DFT results

* TaPd2 [Immm], Co substituting for Pd, 1 in 18: r2SCAN length of lattice vector a 2.900 angstrom, length of lattice vector b 3.780 angstrom, cell parameter along the c axis 8.439 angstrom, average bond length at the dopant site (12 nearest neighbors) 2.761 angstrom, atomic volume change ΔΩ/Ω0 -0.753 %